DFT results

When Na2La2SeS3 [Cm] is calculated with r2SCAN+D3(BJ)-ATM (remark: doubtful: it includes the strain energy of another functional's geometry), the mixing energy relative to NaLaSe2 and NaLaS2 in the R-3m structure is 3.237 meV per atom.